Computed values

With r²SCAN, we obtain for Na2AuP (No. 63) a calculated density of 5.33 g/cm³, a formation energy with respect to competing phases of -92 meV per atom and a crystal binding energy relative to isolated atoms of 2.81 eV/atom. With r²SCAN, we obtain for Sc6MgIr5 (No. 71) a ΔH_f of -1.0 eV/atom. Calculations on Ti3VC4 (No. 65) with r²SCAN yield a compression modulus of 278 GPa. Calculations on α-Zr (10-12) (No. 194) with r²SCAN yield a surface energy σ of 1.8 J/m^2. Experiment gives Zr (α (hcp), P63/mmc) a mean surface energy of 1.9 J/m². Calculations on CdAs2 (4 1 1) (No. 98) with r²SCAN+rVV10 yield a surface energy σ of 0.7 J/m^2. Calculations on CaTl3 (No. 221) with Eliashberg theory (on r²SCAN's linear response, with PBEsol's spin-orbit correction) yield a Sommerfeld constant from r2SCAN with any spin-orbit coupling correction included of 5.17 mJ/(mol K²), an anisotropic Eliashberg T_c (r2SCAN, with any spin-orbit correction) of 0.9 K, a r2SCAN e-ph coupling parameter λ (incl. SOC correction, if any) of 0.60, a T_c (iso. Eliashberg, r2SCAN, incl. any SOC correction) of 0.9 K, a clean-limit λ_L (r2SCAN, SOC-corrected where applicable) of 44 nm and a clean-limit coherence length (r2SCAN, with any SOC correction) of 975 nm. With r²SCAN+rVV10, we obtain for BaCa2MgSi2O8 (No. 147) a G of 69 GPa and a tensile modulus of 173 GPa. Calculations on AcIr3Zn2 (10-10) (No. 191) with r²SCAN yield a surface energy σ of 1.8 J/m^2.